DFT results

compound & system & theory & remark & shortest bond from adsorbate Ru to surface Ta [angstrom] \\
\hline
(2,4-dimethylpentadienyl)(ethylcyclopentadienyl)ruthenium adsorbed on bare θ-TaN(0001), ending in Ta & molecular adsorbate, areal density 1.12 nm⁻² & vdW-DF2 & partly dissociated, with a bond stretched by over 18%; the surface is metastable, as it has a lower form; at best metastable, as a reacted form is lower in r2SCAN+rVV10 & 2.78 \\